[hybrid DFT (HSE06)] θ-Al2O3 (C2/m), interstitial Ru, in the lowest form on its migration path (remark: not checked against measurements): relaxation volume for q = +1, EF at the VBM = 14.7 Å^3, relaxation volume in charge state +1 with the Fermi level at the conduction band minimum = 22.0 Å^3